Simulation summary

| Crystal | Symmetry | Case | Theory | Remark | Result |
|---|---|---|---|---|---|
| Ni5Ge(100) surface | C2/m, no. 12 | 14.7 Å film | r2SCAN | - | average DOS within approximately ±0.2 eV of the Fermi level 0.911 states/eV per atom; spin polarization near the Fermi level -51.07 %; maximum local spin moment 0.618 Bohr magnetons |
| Ag2CuSn | Pm, no. 6 | substitutional Au on the Cu site (Au_{Cu}) (next to 6 Ag, 2 Cu and 4 Sn), 12.5% Au | r2SCAN | doubtful | average DOS within approximately ±0.4 eV of the Fermi level 0.279 states/eV per atom |
| AgZn2GaO4 | Fmm2 | - | HSE06 | - | volume per atom 12.8 Å³ per atom |
| La2RuFeSi4 | Amm2 | - | MACE-MPA-0 (machine-learned potential) | - | Hill-averaged shear modulus GH 66.60 GPa; VRH Young's modulus 165.6 GPa; ν (Hill average) 0.243; polycrystalline longitudinal sound velocity 5.693 km/s; aggregate shear-wave velocity VS 3.317 km/s; Debye characteristic temperature from elastic data 412.3 K |